With PET-OMat-S (machine-learned potential), we obtain for a Zn$_{\mathrm{Mg}}$ center in orthorhombic MgZr$_2$N$_3$ in Pnma (1 in 8) a substitutional energy of 2.33 eV.
With DFT (r2SCAN), we obtain for tetragonal HfTaAu (100) in P4/nmm (8.6 Å film) an average DOS within approximately ±0.2 eV of the Fermi level of 0.780 states/eV per atom.
With DFT (PBEsol), we obtain for a neutral Fe vacancy in FeGe2 in P42/mnm (24-atom cell) (remark: doubtful: the moment doesn't fit the electron count, so bands are partly filled on this k-mesh) a M$_{tot}$ per cell of 0.721 μB and a largest on-site spin moment of 0.173 μB.
With DFT (r2SCAN), we obtain for monoclinic lutetium pyrogermanate (110) in C2/m (16.1 Å film) a valence band maximum below the vacuum level of 7.07 eV.